DFT results

crystal	case	method	remark	⁷¹Ga quadrupolar coupling constant C_Q [MHz]
low-density amorphous InGaZnO4 (5.53 g/cm³)	Ga atom (bonded to 4 O; 3.36 Å from the defect) at interstitial H (charge -1; as a hydroxyl; nearest metals Zn at 2.3 Å, Zn at 2.4 Å, Ga at 3.0 Å, In at 3.0 Å and Zn at 3.0 Å)	LAK on r²SCAN geometries	such values missed their lab check; a learned potential made the glass; metals trap two of the electrons, and in HSE06 such forms are almost never as stable as charge +1; includes a lasting rearrangement of the glass	13.9